Computed values

* Na2C2 (I41/acd): evGW0 computed bandgap 6.3 eV
* Al$_2$ClF$_5$ (#63): HSE06 computed bandgap 5.4 eV
* francium barium chloride (FrBaCl$_3$) (#140), start: r²SCAN: GW (G₀W₀@r2SCAN) computed bandgap 7.8 eV
* lithium mercury sulfide (Li$_2$Hg$_2$S$_3$) (#199): HSE06+D3 computed bandgap 2.2 eV